Calculated properties

[HSE] gallium arsenide, As_Ga-B_Ga complex, charge +1, spin 1/2, about Cs symmetry, nucleus: As with 3 Ga at 2.46 to 2.47 Å and 1 As at 2.57 Å, 4.5 Å from the atom with the most spin: eQV_zz/h at the ⁷⁵As nucleus = 127 MHz, EFG asymmetry (V_xx − V_yy)/V_zz = 0.05, net spin within the atom's Voronoi cell = 0.211 electrons, net s-electron spin within the atom's projector augmented-wave sphere = 0.011 electrons, atomic p spin population ρ_p (PAW sphere) = 0.105 electrons
[r²SCAN] amorphous In-Ga-Zn oxide (In:Ga:Zn = 1:2:1), 12 non-hydroxyl O atoms (those within 4 Å of the defect) at interstitial H (charge -1; as a hydroxyl; nearest metals Ga at 2.5 Å, In at 2.7 Å, In at 3.0 Å, Ga at 3.1 Å and Zn at 3.1 Å) (remark: not checked against measurements; a learned potential made the glass; it may ionize in a larger cell; metals trap two of the electrons, and in HSE06 such forms are almost never as stable as charge +1; without the cell's charged background, about 0.2 eV higher per unit of positive charge): site-averaged initial-state O 1s CLBE shift relative to the same sites without the defect = 0.02 eV
[r2SCAN + T-matrix and Boltzmann transport] 4H-silicon carbide, point defect Cu_Si, 4H polytype, Si(h) site, q = -2, 1 unpaired electron, no phonon-carrier scattering, defect concentration 1×10²⁰ cm⁻³, directionally averaged (remark: this method missed its lab check on dopants that give free carriers; the defect's scattering is probably a little low; leaves out scattering by the defect's spin or reorientation; rough, as its electronic state depends on the k-points; sensitive to a small gap between the defect's levels): reduction in lattice thermal conductivity at 300 K = 63 %, additional thermal resistivity at 300 K = 4.0 m K/kW
[HSE] an As dangling bond (backed by two Ga and one As) near the interface of Al2O3 on As-terminated GaAs(001), 1.2 Å into the GaAs from interface 1, the upper As-terminated (001) face of GaAs against Al2O3, total charge 0, reaction: As• + HF → As-F + H (remark: one path at one site in one model; the dangling bond's spin starts on another atom; an end point may not be fully relaxed; not checked against measurements): reaction energy at infinite separation of reactants and products = 1.36 eV
[LC-ωPBE-D3(BJ)/SMD//B3LYP-D4 with no outer waters] the aqueous equilibrium [Sn(H3SiO4)(OH)3(H2O)2] + H4SiO4 ⇌ [Sn(H3SiO4)2(OH)2(H2O)2] + H2O, ligand, in any protonation state: silicate (remark: not checked against measurements, and ωB97M-V/SMD's mean absolute error on binding constants is 9.3 log units): log K value for the reaction at 25 °C = 3.6
[RPBE//rev-vdW-DF2] H₂O adsorbed on silicon-terminated NiSi₂(111) after deposition of 15.6 at./nm² of silicon, surface cell area 1.15 nm² (remark: the same calculation in rev-vdW-DF2 missed its lab check on clean surfaces): energy of adsorption (negative = exothermic) = 0.06 eV
[DD-r2SCAN] beta-Ga2O3 (space group C2/m), Cd on Ga's site, in its lowest form at each charge (remark: the supercell may bias an open shell's anisotropy; not checked against measurements): lowest principal elastic dipole moment at charge 0 (positive sign: defect expands the lattice) = 10.3 eV, median of the three elastic dipole tensor eigenvalues for the defect with charge 0 (positive when the crystal tends to expand) = 14.0 eV, largest principal value of the elastic dipole tensor in charge state 0 (positive for lattice expansion) = 15.7 eV
[r2SCAN+rVV10] rock-salt lead selenide (space group No. 225), point defect Be_Pb: Be–Se nearest-neighbour bond length for charge 0 = 2.17 angstrom, Be off-site displacement, q = 0 = 1.26 angstrom
[r2SCAN+rVV10] Ge(100)-(2×1):H,OH with one of each on every dimer and all OH along the same edge of the row, C atom (in CHO; bonded to H and O, and to O of the surface) of reacted CO (turned into CHO2 (with OH from the slab, on Ge)), at a coverage of 0.78/nm² (remark: other products may be lower): r(C-H) = 1.10 angstrom, r(C-O) = 1.31 angstrom, interatomic distance of the C-O bond (adsorbate to substrate) = 1.22 angstrom, vertical offset Δz from the highest non-H atom of the pre-adsorption surface = 0.9 angstrom
[RPBE//rev-vdW-DF2] reaction HfHCpN* → HfH(Cp)* + N* on Hf/N-terminated HfN(100): activation barrier relative to the adsorbed reactant = 2.58 eV
[ωB97M-V/SMD//B3LYP-D4 with no outer waters] [La(H₂O)₉]³⁺(aq) + C₁₀H₁₂N₂O₈⁴⁻(aq) ⇌ [La(C₁₀H₁₂N₂O₈)(H₂O)₃]⁻(aq) + 6 H₂O, ligand, in any protonation state: ethylenediaminetetraacetate (remark: this method missed its lab check; the method's mean absolute error on like measurements is 9.3 log units): log K for binding at 25 °C = 36.9, standard Gibbs energy of reaction (Δ_rG°) at 25 °C = -210.6 kJ/mol
[r2SCAN+rVV10] Si(111), with one OH on each top Si atom, reaction O-H* + Ti(NMe2)4 → O-Ti(NMe2)3* + HNMe2 (first ligand exchange), 1.15 nm² cell: d(Ti–O) of the new bond in the product = 1.86 angstrom
[GGA-PBEsol] layered hexagonal (held flat) ZnO with Li on 8.33% of the cation sites and B on 8.33% of the cation sites, stress-free, one quasi-random Zn40Li4B4O48 cell (remark: not checked against measurements): ΔE vs. wurtzite (B4) = 166.7 meV per formula unit
[r2SCAN + one-dimensional multiphonon theory with HSE06 coupling] beta-silicon nitride (space group No. 176), B_Si-Si_N complex, N site with 3 Si ligands, mean bond length 1.73 Å, net spin moment 0 μB when the charge is 0 and 1 μB when it is -1 (remark: the same atoms are lower as another defect; one charge is never the lowest (negative U); such values missed their lab check badly, and real capture can be far faster): direct MPE electron capture cross section at 300 K (initial charge 0) = 3.6e-14 cm²
[PW6B95-D3(BJ)//ωB97X-D3(BJ)] Al(N(CH₃)₂)3 + PH₃ → Al(N(CH₃)₂)2(PH₂) + HN(CH₃)₂ (gas phase): reaction enthalpy ΔH_r (298 K) = 34.6 kJ/mol
[r²SCAN] diffusion of the Al self-interstitial along the coincidence interface of RuAl(110) with N-terminated TiN(111), matched at 13:21 surface cells, rotated by 11.3°, TiN strained by 1.7% and -1.2% (remark: this method missed its lab check; an idealized interface; the defect's lowest form includes an antisite, and might come apart; a path might leave an antisite behind): excess migration barrier over bulk for the easiest direction = 1.30 eV, migration barrier in the easiest direction minus the bulk's, plus the segregation energy = -1.23 eV
[r2SCAN+rVV10] Cd adatom on free-standing O-doped 1H-MoTe₂ monolayer (one upper-face Te replaced by O), at the top of the penetration barrier: height above the mid-plane of the sheet = -2.53 angstrom, net Bader charge of Cd = 0.42 e, Hirshfeld spin population of Cd, N↑ − N↓ = 0.05 Bohr magnetons, net magnetic moment (spin) = 0.0 Bohr magnetons, nearest-neighbour Cd–Te distance = 2.63 angstrom, nearest-neighbour Cd–Mo distance = 3.17 angstrom
[DD-PBE0 on HSE06 geometries] gallium nitride, point defect Rh_Ga, charge -1, spin 3/2, about C3v symmetry, nucleus: Rh with 4 N at 2.13 Å, part of the defect and with the most spin: net spin within the atom's Voronoi cell = 2.067 electrons
[rev-vdW-DF2//r2SCAN+rVV10] α-cristobalite SiO₂(101) surface with a single-silanol density of 4.9 nm⁻², reaction O-H* + Co(EtCp)2 → O-Co(EtCp)* + EtCpH (first ligand exchange), 1.63 nm² surface cell (remark: not checked against measurements; its electronic state is in doubt): ΔE_rxn from the separated reactants to the separated products = 1.23 eV, reaction energy from separated reactants to separated products, best site found = 1.01 eV, E_des of the gaseous product = 1.30 eV
[DD-PBE0 + transition-state theory with r2SCAN prefactors] H_i defect in amorphous In-Ga-Sn-Zn oxide (In:Ga:Sn:Zn = 2:1:1:2), sample #1, 145 atoms (remark: a learned potential made the glass; the activation energy is too high, to judge by measurements on In-Ga-Zn oxides): activation energy of diffusion for the defect in the +1 charge state, 100–400 °C = 1.36 eV, Arrhenius pre-exponential of the diffusivity as log10(D_0 in cm²/s), q = +1, T = 100–400 °C = -1.2
[HSE] monoclinic As2Se3 (space group P21/c), Nb on As's site, on the 4e site with 3 Se neighbours at a mean 2.43 Å, with the pure elements as reservoirs (remark: a hybrid suits this metal reservoir poorly; not checked against measurements): formation energy in the -2 charge state with the Fermi level at the valence band maximum = 2.67 eV
[HSE] α-alumina (space group No. 167), C_O-Y_Al complex, charge -1, spin 1/2, about C1 symmetry, nucleus: O with 4 Al at 1.85 to 2.04 Å, 2.66 Å from the atom with the most spin: ¹⁷O A-tensor eigenvalue of smallest magnitude = -14.8 MHz, ¹⁷O HFC principal value A_ii (second largest in magnitude) = -14.9 MHz, principal component of A(¹⁷O) with the largest absolute value = -32.5 MHz, core-polarisation term of the isotropic ¹⁷O HFCC = 4.39 MHz
[ωB97M-V//r2SCAN+rVV10] β-PbF₂ (111) surface, ligand transfer F* + SiHCl(CH3)2 → Cl* + SiHF(CH3)2, which hands Cl to a top Pb atom (originally bonded to 7 F), 1.35 nm² surface cell (remark: not checked against measurements): E(most strongly bound state found) − E(separated reactants) = -1.44 eV
[HSE06 ΔSCF on HSE06+D3(BJ) geometries] amorphous SiO2 on monolayer MoS2, O atom (bonded to 2 Si at 1.62 Å with an angle of 129°; 5.3 Å from the defect's centre; 6.3 Å into the amorphous SiO2 from the interface) at an O vacancy (charge 0; 2.7 Å into the amorphous SiO2 from the interface) in a stack (remark: atoms' shifts narrowly missed their lab check; one small model of the interface): oxygen 1s binding energy minus its average over the interior of the amorphous SiO₂ lacking the defect = -0.15 eV
[rev-vdW-DF2] HCOOH(ads) → HCOO(ads) + H(ads) on Mo(110) at a CO precoverage of 7.1 nm⁻², surface cell area 1.12 nm² (remark: this method missed its lab check on clean surfaces' barriers; the layer rearranges into a higher form than its reference, and a lower one may exist): activation barrier relative to the adsorbed reactant = 0.64 eV, reverse barrier height, E_b,rev, from products at infinite separation on the surface = 1.45 eV, change in transition-state energy from the clean surface, with both energies relative to the gas = 0.30 eV
[GGA-PBEsol] strontium-doped Hf₀.₅Zr₀.₅O₂ in the polar Pca2_1 phase, Sr on 3.12% of cation sites with compensating V_O on 1.56% of O sites, (001) film, biaxial strain ε = -2%, one Zr₁₆Hf₁₅SrO₆₃ quasirandom cell, lowest-lying unconstrained +P to −P path found, 32 f.u. (remark: not checked against measurements): ferroelectric switching energy barrier = 27.6 meV per formula unit
[r2SCAN+rVV10] hydroxyl-covered wurtzite-type ZnO(0001) with 5.6 bridged OH groups per nm², band of the torsion of OH bonded to Zn (one mode per cell) at the reacting site after the step O-H* + HfCl4 → O-HfCl3* + HCl, cell area 1.1 nm² (remark: not checked against measurements; the slab has an unscreened polarization field; the product may have lower forms; less sure, as it couples to atoms that were held): per-cell infrared absorption intensity for light polarized normal to the surface = 14 km/mol
[DD-RSH-CAM] Mg3CdTe4 (space group P-43m), Au on Mg's site, an ordered alloy (remark: this method missed its lab check on levels): emission bandwidth at 300 K for electron capture by a center of charge 0 = 0.28 eV
[ωB97M-V/SMD//B3LYP-D4] cleavage of the Si–N bond of the silicon nitride cluster model SiF₃-NHSiF₃ by H₃PO₄ in aqueous solution, 3 additional explicit water molecules, 1 M etchant, associative mechanism (remark: this method missed its lab check): electronic energy of adduct INT3 minus the sum of the electronic energies of the isolated reactants = -99.0 kJ/mol, electronic energy of the fourth transition state relative to the separated reactants (Si-N breaks and H transfer) = -67.5 kJ/mol, electronic energy ΔE of the product complex referenced to the free reactants = -91.3 kJ/mol
[binary-encounter-Bethe (BEB) theory on Hartree-Fock orbitals with an ωB97M-V threshold] gaseous LaCl2(OtBu), name: (tert-butoxo)dichlorolanthanum (remark: not checked against measurements): electron-impact TICS at 10 eV = 0.0140 Å², electron-impact TICS at 12 eV = 0.384 Å², electron-impact TICS at 15 eV = 2.91 Å², electron-impact TICS at 20 eV = 8.11 Å², electron-impact TICS at 30 eV = 15.2 Å², electron-impact TICS at 50 eV = 21.5 Å²
[GGA-PBEsol] amorphous solid W₄₅Si₃₀C₂₅, from a melt-quench simulation (remark: some light atoms bonded to each other; not fully relaxed; a learned potential made the glass): minimum C–C nearest-neighbour separation = 1.42 angstrom, d_min(C–Si) = 1.82 angstrom, d_min(C–W) = 1.97 angstrom, minimum Si–Si nearest-neighbour separation = 2.30 angstrom, d_min(Si–W) = 2.37 angstrom, minimum W–W nearest-neighbour separation = 2.55 angstrom
[rev-vdW-DF2 with spin-orbit coupling] AP-AlS/PtS₂ with GaSe-type AlS above PtS₂, AbC BaaB stacking, site letters run upward, cations lowercase and anions uppercase, layers constrained to equal in-plane lattice constants (remark: not checked against measurements): VBM relative to the vacuum level above (at 0.30 of the way from Γ to K) = -6.052 eV, layer 1 contribution to the VBM (layers counted from the bottom) = 66 %, layer 2 contribution to the VBM (layers counted from the bottom) = 34 %, vacuum-aligned CBM (top-side vacuum, 0.46 of the way from Γ to M) = -4.621 eV, contribution of layer 1 from the bottom to the conduction band minimum = 98 %, contribution of layer 2 from the bottom to the conduction band minimum = 2 %